formula; symmetry; case; experiment; method; remark; result
Bi2Te2Se; -; sheet; -; PBE; doubtful; ionization energy 5.9 eV
zinc-blende GaN; F-43m; (110) surface, 8.0 Å film; GaN (P63mc): electron affinity = 4.1 eV (n-type); vdW-DF-cx; -; electron affinity 4.5 eV